Calculated properties

According to r²SCAN, LiBa3SbO6 (R-3c) has a magnitude of the Ba quadrupole coupling constant of 64.3 MHz, a maximum barium nuclear quadrupole resonance (NQR) frequency of 35.3 MHz, a Sb-site V$_{zz}$ of -0.93 ×10²¹ V/m², an asymmetry parameter of the electric field gradient at Sb of 0.00, a magnitude of the Sb quadrupole coupling constant of 12.2 MHz and a maximum antimony nuclear quadrupole resonance (NQR) frequency of 3.65 MHz.
According to r²SCAN, LaThN2 (R-3m) has a magnitude of the Th quadrupole coupling constant of 1479 MHz, a maximum thorium nuclear quadrupole resonance (NQR) frequency of 444 MHz, a N-site V$_{zz}$ of 0.23 ×10²¹ V/m², an asymmetry parameter of the electric field gradient at N of 0.00, a magnitude of the N quadrupole coupling constant of 0.116 MHz and a maximum nitrogen nuclear quadrupole resonance (NQR) frequency of 0.087 MHz.
At the r²SCAN level, Ba2CuZn4Ga3 (P-4m2) shows a magnitude of the Cu quadrupole coupling constant of 27.5 MHz and a maximum copper nuclear quadrupole resonance (NQR) frequency of 13.7 MHz.
At the r²SCAN+rVV10 level, rhombohedral La$_2$GeI$_2$ (R$\bar{3}$m, #166) shows a magnitude of the Ge quadrupole coupling constant of 1.18 MHz, a maximum germanium nuclear quadrupole resonance (NQR) frequency of 0.197 MHz, an I-site V$_{zz}$ of 0.103 ×10²¹ V/m², an asymmetry parameter of the electric field gradient at I of 0.00, a magnitude of the I quadrupole coupling constant of 1.72 MHz and a maximum iodine nuclear quadrupole resonance (NQR) frequency of 0.516 MHz.